- CaO3, (010) thin film, ~9 Å thick, outermost O replaced by Se: HSE12s valence band maximum below the vacuum level 6.64 eV
- PdRh2La2 [P4/mbm, No. 127], (101) surface plane, d_slab = 5.1 Å: optB88-vdW DOS within ~0.2 eV of E_F 0.575 states/eV per atom
- Bi3AsSe2 [C2/c, No. 15], neutral vacancy on the Se sublattice (site 2 of 2), 36-atom simulation cell, with respect to the elemental phases: r2SCAN+SOC (remark: doubtful: it includes the strain energy of another functional's geometry) energy of formation 0.91 eV
- Co7Nb2 [C2/m, No. 12]: HSE03 DOS within ~0.2 eV of E_F 0.455 states/eV per atom, spin polarisation in the vicinity of the Fermi level -2.24 %, maximum spin magnetic moment on a single atom 1.947 μB